Computed values

## Ba2RuInO6 [#225]
r²SCAN+D3(BJ) results
remark: not the ground state
largest spin moment on one atom: 1.759 μB